* gallium nitride (GaN), B_Ga–Zn_Ga complex, charge 0, spin 1/2, about C1 symmetry, nucleus: N with 3 Ga at 1.93 to 1.94 Å, with the most spin: HSE06 principal ¹⁴N hyperfine value (smallest in size) -6.02 MHz, principal ¹⁴N hyperfine value (middle in size) -6.10 MHz, principal ¹⁴N hyperfine value (largest in size) 107 MHz, core-polarization part of the isotropic ¹⁴N hyperfine coupling -38.5 MHz
* CH3CH2I* dissociation to C2H5* + I* on I/Mo(110) with an initial coverage of 5.3 I atoms/nm², slab cell with a surface area of 1.12 nm²: RPBE//rev-vdW-DF2 (remark: the reactant is unbound in this method, so this means little) activation barrier from the adsorbed reactant 0.99 eV
* a-InGaO (In:Ga = 3:1), O atom (bonded to 2 In and 1 Ga at 1.85 to 2.07 Å), sample 8, generated by quenching, no defect introduced: r²SCAN (remark: such values missed their lab check; a learned potential made the glass) quadrupole coupling C_Q of ¹⁷O 4.13 MHz, field-gradient asymmetry η 0.14
* gaseous PtF2, name: platinum difluoride: binary-encounter-Bethe (BEB) theory on G0W0 levels//ωB97X-D3(BJ) (remark: not checked against measurements) total electron-impact ionization cross section at 12 eV 0.0454 Å², total electron-impact ionization cross section at 15 eV 0.626 Å², total electron-impact ionization cross section at 20 eV 2.14 Å², total electron-impact ionization cross section at 30 eV 4.59 Å², total electron-impact ionization cross section at 50 eV 6.88 Å², total electron-impact ionization cross section at 70 eV 7.68 Å²
* SiO2(101) (α-cristobalite, 4.9 single silanols/nm²), reaction O-H* + Ta(OEt)5 → O-Ta(OEt)4* + EtOH (first ligand exchange), A_cell = 1.63 nm²: HSE06-D3(BJ)//r2SCAN+rVV10 with a ωB97M-V cluster correction (remark: r2SCAN+rVV10 missed its lab check on barriers; the path ends above the lowest product, and the step's own rise may be far lower) overall barrier (largest rise from any state to a later one, desorption included) 1.14 eV
* zinc-blende BP (F-43m), Gd on B's site: r2SCAN with HSE06 band edges (remark: not converged with the cell's size; such peaks were too low in GaN) emission peak if radiative (electron capture at charge +1) 1.32 eV
* hydroxylated (001) surface of anatase TiO2 with 4.7 terminal OH groups per nm², C atom (in C7H18NSi, which has no bond to the surface; bonded to 3 H and Si; C-Si 1.86 Å) of reacted trimethyl(pyrrolidino)silane (turned into C7H18NSi (with H from the slab, with no bond to the surface)), coverage 0.78 × 10¹⁴ cm⁻²: PBEsol ΔSCF on r2SCAN+rVV10 geometries (remark: its lab check passed, but had no case like this; the real surface's full reconstruction is left out; other products may be lower) core-level C 1s binding energy (from the vacuum level of the adsorbate-free surface, calibrated to one measured line) 291.02 eV
* δ-ZnCl2(100), reaction Zn* + 2 Cl* + 2 pyridine(g) → Zn vacancy + ZnCl2(py)2(g) (py = pyridine) at a top Zn atom (originally bonded to 4 Cl), 1.82 nm² cell: r2SCAN+rVV10 (remark: not checked against measurements) overall reaction energy per atom removed 0.39 eV
* amorphous phase of In-Ga-Zn-O with 1:4:1 cation stoichiometry, Ga atom (bonded to 4 O; 3.30 Å from the defect) at interstitial H (charge +1; as a hydroxyl; nearest metals Ga at 2.4 Å, Zn at 2.5 Å, Ga at 3.1 Å, Ga at 3.2 Å and Ga at 3.3 Å): r²SCAN (remark: not checked against measurements; a learned potential made the glass; includes a lasting rearrangement of the glass; without the cell's charged background, about 0.2 eV higher per unit of positive charge; with the core hole its sign may differ) initial-state Ga 1s binding-energy shift (relative to its element's mean in the defect-free film) 0.30 eV, initial-state Ga 1s binding-energy shift (relative to the same atom without the defect) 0.06 eV
* HfO2(001) (monoclinic, fluorinated, bridging F: 7.6 nm⁻²), surface Hf atom (bonded to 4 O and 2 F, and to O of the adsorbate; 1.0 Å below the adsorbate-free surface's top heavy atom) beside intact adsorbed H2O2, coverage 0.95 × 10¹⁴ cm⁻²: HSE06 ΔSCF on r2SCAN+rVV10 geometries (remark: its lab check passed, but had no case like this; one of several forms of this termination; the surface is metastable, as it has a lower form; less sure for a transition metal in a compound) core-level Hf 4f7/2 binding-energy shift (relative to the substrate's own line) 0.23 eV
* indium phosphide (InP), S_P–H_i complex, charge 0, C3v symmetry, further mode above the host's phonon bands: the highest of 3, largest on a P with 4 In and 1 H as neighbours: r²SCAN (remark: the structure may be metastable in r2SCAN) harmonic wavenumber 355 cm-1
* tungsten mononitride (WN) (Pm-3m), Y interstitial migration: r²SCAN Bader charge of Y (at the transition state) 1.64 e, magnetic moment of Y (at the transition state) 0.01 μB, relaxation volume (at the transition state) 20.1 Å³, shortest Y-N distance (at the transition state) 2.18 Å, shortest Y-W distance (at the transition state) 2.82 Å